DFT results

| formula | case | functional | remark | ΔE_rxn per atom removed (overall reaction) [eV] |
|---|---|---|---|---|
| (011̄2) InF₃ | reaction In* + 3 F* + H2(g) → In vacancy + InHF2(g) + HF(g) at a top In atom (originally bonded to 6 F), surface area of 1.17 nm² per cell | rev-vdW-DF2//r2SCAN+rVV10 | r2SCAN+rVV10 missed its lab check on which materials etch | 4.33 |
| a-Al₂O₃ with 7.2 F/nm² | reaction Al* + 3 F* + 3 CH3OH(g) → Al vacancy + Al(OCH3)3(g) + 3 HF(g) at a top Al atom (originally bonded to 2 O and 2 F), surface area of 1.11 nm² per cell | ωB97M-V//r2SCAN+rVV10 | r2SCAN+rVV10 missed its lab check on which materials etch; one patch of a glass that a learned potential made; the surface is metastable, as it has a lower form | 4.66 |